{"formula": "Li4Zn2GaSbS8", "sg": "#5", "xc": "hybrid DFT (HSE06)", "theoretical band gap [eV]": 2.42}
{"formula": "BeZnGe2As4", "sg": "Pc", "xc": "hybrid DFT (HSE06)", "theoretical band gap [eV]": 1.23}
{"formula": "MoSi7Se8S7Cl", "sg": "#1", "xc": "hybrid DFT (HSE06)", "theoretical band gap [eV]": 2.18}
{"formula": "PbZn31Te32", "sg": "Pm", "xc": "hybrid DFT (HSE06)", "theoretical band gap [eV]": 1.47}
{"formula": "Ca3V12SbO32", "sg": "Cm", "xc": "hybrid DFT (HSE06)", "theoretical band gap [eV]": 1.73}
{"formula": "Sb2AsSe2", "sg": "C2/m", "xc": "r2SCAN+D4", "theoretical band gap [eV]": 0.16}
{"formula": "Cu2Ga2Te3Se", "sg": "#5", "xc": "hybrid DFT (HSE06)", "theoretical band gap [eV]": 1.34}
{"formula": "Ni2Cu3Zn4Sn intermetallic", "sg": "#160", "xc": "hybrid DFT (HSE06)", "theoretical band gap [eV]": 0.00}
{"formula": "Sr7MgBi4I4 (strontium magnesium bismuth iodide)", "sg": "#7", "xc": "hybrid DFT (HSE06)", "theoretical band gap [eV]": 1.62}
{"formula": "ScRhO3 (scandium rhodium oxide)", "sg": "#62", "xc": "hybrid DFT (HSE06)", "theoretical band gap [eV]": 2.88}
{"formula": "orthorhombic CsPbCl3", "sg": "#62", "xc": "DD-r2SCANH with spin-orbit coupling", "theoretical band gap [eV]": 3.02}
{"formula": "BaCuInS3 (barium copper indium sulfide)", "sg": "#8", "xc": "hybrid DFT (HSE06)", "theoretical band gap [eV]": 1.91}
{"formula": "CsBeVO4 (cesium beryllium vanadium oxide)", "sg": "#216", "xc": "DFT (r2SCAN)", "theoretical band gap [eV]": 3.78}
{"formula": "Cu3Zn2SbO6", "sg": "#12", "xc": "hybrid DFT (HSE06)", "theoretical band gap [eV]": 1.94}
{"formula": "Ti3AlSi2 (titanium aluminum silicide)", "sg": "#62", "xc": "DFT (r2SCAN)", "theoretical band gap [eV]": 0.00}
{"formula": "Li2Mg2SbAs", "sg": "#122", "xc": "HSE06 with spin-orbit coupling", "theoretical band gap [eV]": 1.58}
{"formula": "BaBi2S4", "sg": "R-3m", "xc": "HSE06 with spin-orbit coupling", "theoretical band gap [eV]": 1.03}
{"formula": "Ni31B30", "sg": "C2/m", "xc": "DFT (r2SCAN)", "theoretical band gap [eV]": 0.00}
{"formula": "ordered ZnTe0.75Se0.25", "sg": "#215", "xc": "hybrid DFT (HSE06)", "theoretical band gap [eV]": 2.09}
{"formula": "SrCaZr2O6 (strontium calcium zirconium oxide)", "sg": "#148", "xc": "hybrid DFT (HSE06)", "theoretical band gap [eV]": 6.48}
{"formula": "NaLi5BeTe4 (sodium lithium beryllium telluride)", "sg": "#15", "xc": "hybrid DFT (HSE06)", "theoretical band gap [eV]": 3.02}
{"formula": "Rh2O3(III)-type In2O3", "xc": "hybrid DFT (HSE06)", "theoretical band gap [eV]": 2.67, "experiment": "In2O3 (Ia-3): band gap = 2.61 eV (indirect)"}
{"formula": "Rh2O3(II)", "xc": "hybrid DFT (HSE06)", "theoretical band gap [eV]": 2.54, "experiment": "Rh2O3 (I, R-3c): band gap = 1.4 eV"}
{"formula": "AgCu2VTe4 (silver copper vanadium telluride)", "sg": "#111", "xc": "hybrid DFT (HSE06)", "theoretical band gap [eV]": 1.16}